Computed values

Within r2SCAN, a Zn atom (bonded to 4 O; 3.62 Å from the defect) at an O vacancy holding one H (charge +1; as H on metal; the missing O was bonded to 1 Ga and 3 Zn; nearest metals Ga at 1.7 Å, Zn at 2.1 Å, Zn at 2.1 Å, Zn at 2.3 Å and Ga at 3.0 Å) in amorphous multicomponent oxide with In, Ga and Zn cations in a mole ratio of 1:3:2 (remark: such values missed their lab check; a learned potential made the glass) is found to have a quadrupole coupling C_Q of ⁶⁷Zn of -19.5 MHz and a field-gradient asymmetry η of 0.36.

a near-interfacial As DB backed by one Al and two Ga in the Al2O3/GaAs(001) heterostructure (As-terminated substrate) (1.0 Å into the GaAs from interface 2, the lower As-terminated (001) face of GaAs against Al2O3, total charge 0, reaction: among the atoms of As• + HF, a step that breaks As-H and Al-F and forms As-H and Al-F) was studied in LC-ωPBE (remark: one path at one site in one model; a more direct path may be much lower; the dangling bond's spin starts on another atom; an end point may not be fully relaxed; more than one step, with one saddle converged; not checked against measurements), where its forward barrier equals 1.83 eV and its reverse barrier equals 0.53 eV.

Within r2SCAN+rVV10, the etch step (*Si)2(*SiF)CF → the surface without it + CF2(g) (CF2 leaving, with its neighbour's F; C in place of the reacting Si atom) on (100) silicon with a 2×1 dimer reconstruction and every dimer atom singly F-terminated (periodic slab with a lateral area of 1.18 nm²) (remark: for the first to leave a perfect terrace; its k-points omit Γ, so the gap may be too wide) is found to have a highest occupied level of the slab (after the step, with any gaseous product gone, relative to vacuum) of -6.37 eV and a lowest unoccupied level of the slab (after the step, with any gaseous product gone, relative to vacuum) of -5.62 eV.

the gas-phase dissociative electron attachment e⁻ + Me2SO → CH3SO + CH3⁻ (parent molecule: dimethyl sulfoxide) was studied in CCSD(T)//ωB97X-D3(BJ) (remark: not checked against measurements), where its thermochemical threshold energy at 0 K equals 2.19 eV.

Within RPBE, Co substitution for Si at the (112)[1-10] symmetric tilt GB in C11b-type MoSi2 (solute concentration at the boundary of 1 atom/0.82 nm²) (remark: not checked against measurements) is found to have a Rice-Wang change in the work of separation per solute atom (negative if embrittling) (solute at its most stable site on either fracture surface) of 0.39 eV.

CH3C(CH2)C(CH3)CHO* → CH3C(CH)C(CH3)CHO* + H* on Ru(10-15) was studied in rev-vdW-DF2 (remark: not checked against measurements), where its reaction energy (each species adsorbed separately) equals 0.23 eV.

Ti on a lattice site (TiGe) in diamond-cubic Ge [Fd-3m] (zero net charge) was studied in PBEsol (remark: from a small supercell, whose images affect the defect strongly; the host's gap nearly or wholly closes in this functional), where its on-site force constant of Ti (in any direction) equals 10.3 eV/Å².

Within ωB97M-V//ωB97X-D3(BJ), the gas-phase reaction CH3CH2SH + SiF(OSiH3)3 → HF + Si(OSiH3)3(SCH2CH3) (second reactant: a molecular model of a fluoride; surface modeled: silica) is found to have a Eckart tunneling factor at the highest transition state (100 °C) of 1.4, a Eckart tunneling factor at the highest transition state (200 °C) of 1.2, a Eckart tunneling factor at the highest transition state (300 °C) of 1.1 and a Eckart tunneling factor at the highest transition state (400 °C) of 1.1.